Calculated properties

Within LAK, Sc4Y3N7 [C2/m, no. 12] (C2/m-ordered, unlike-pair fraction 52%) (remark: doubtful: it includes the strain energy of another functional's geometry) is found to have an energy difference ΔE with respect to the C2/m arrangement having 48% dissimilar-atom pairs of 9.003 meV/atom.